Calculated properties

LaCuS₂ (P3m1) (pressure: 3 GPa) was studied in r2SCAN, where its computed band gap equals 1.73 eV.
Within PBEsol, CsRb₂LaI₆ (R3) is found to have a volume of 54.1 Å³ per atom.